{"compound": "orthorhombic AgMg₂InS₄", "space_group": "Pmn2₁", "system": "temperature: 300", "method": "HSE06", "largest principal value of the lattice thermal conductivity tensor at 300 K (HSE06, phonon BTE) [W/m-K]": 3.44, "κL,avg (300 K, isotopically pure, BTE, HSE06) [W/m-K]": 2.91, "τ_4ph⁻¹/τ_tot⁻¹ for heat-carrying phonons at T = 300 K (HSE06, Boltzmann equation) [%]": 19.2, "phonon mean free path at which the normalized cumulative κL reaches 0.5 (BTE with HSE06, T = 300 K) [nm]": 115.6, "BTE-calculated a-axis lattice thermal conductivity κL at T = 300 K at the HSE06 level [W/m-K]": 3.44, "phononic thermal conductivity κph parallel to the crystallographic b axis at 300 K from the BTE at the HSE06 level [W/m-K]": 2.36}